DFT results

r²SCAN+rVV10 run on ZnMnTe2 in R3m, (11-20) surface finished: surface energy per unit area = 0.47 J m-2
r²SCAN+rVV10 run on tetragonal HgAg2SiTe4(102) in I-42m finished: surface energy per unit area = 0.37 J m-2
MS2 run on orthorhombic Pd4BaB in Pnma, hydrogen interstitial (remark: in a cell of 24 atoms) finished: single-atom hydrogen binding energy in the host = 0.04 eV, V(host + one H atom) − V(host) = 4.6 Å^3
DFT (r2SCAN) run on tetragonal NiCo8 in I4/mmm finished: atomic volume = 10.8 Å³/atom
DFT (r2SCAN) run on triclinic Zr15CrO32 in P1 finished: E_form = -3.60 eV atom⁻¹
hybrid DFT (HSE06) run on rhombohedral ordered LiTa0.5Nb0.5O3 in R3 finished: computed energy band gap = 5.11 eV
DFT (r2SCAN) run on TlMo3Se3 in P63/m, (12-30) surface finished: surface energy per unit area = 0.18 J m-2
r²SCAN+U run on Sr7Ca2Mn3V2O20 in C2/m finished: crystal density = 4.54 g/cc, energy above the convex hull of competing phases = 20 meV/atom
DFT (r2SCAN) run on monoclinic Ga4MnO8 in C2/m finished: computed energy band gap = 2.16 eV
r²SCAN+rVV10 run on NbTe3 in P21/m, (102) surface (remark: perhaps lowered by a distortion) finished: surface energy per unit area = 0.16 J m-2
G0W0 with spin-orbit coupling run on Ca8Nb7O19(AsO7)(O2)3 in P1 finished: computed energy band gap = 5.26 eV
DFT (r2SCAN) run on orthorhombic MnK2O4 in Pnma finished: E_form = -1.82 eV atom⁻¹; vs experiment: formation enthalpy -1180 kJ/mol (orthorhombic)